V_O with added S near the a-HfO2/a-In2O3 interface, d_int = 0.6 Å (in a-In2O3, from interface #1) by HISS (remark: one site in one model; a lower state of another sort isn't counted; a lower structure may be missing; the passivant doesn't stay bonded at the defect; includes a wider rearrangement of the stack; not checked against measurements) → passivation energy ΔE_pass relative to solid orthorhombic S8 (negative = exothermic), E_F at midgap of amorphous In2O3 -3.95 eV, passivation energy, H2S in and H2 out, exothermic < 0, Fermi level at amorphous In2O3 mid-gap -3.45 eV
V_O with added S near the a-HfO2/a-InGaZn4O7 interface, d_int = 0.2 Å (in a-HfO2, from interface #1) by DFT (r2SCAN) (remark: one site in one model; the defect moves or rebonds away from this site; a lower structure may be missing; the passivant doesn't stay bonded at the defect; includes a wider rearrangement of the stack; an unsure charge correction; its depth differs with its charge; not checked against measurements) → passivation energy ΔE_pass relative to solid orthorhombic S8 (negative = exothermic), E_F at midgap of amorphous InGaZn4O7 -1.07 eV, passivation energy, H2S in and H2 out, exothermic < 0, Fermi level at amorphous InGaZn4O7 mid-gap -0.79 eV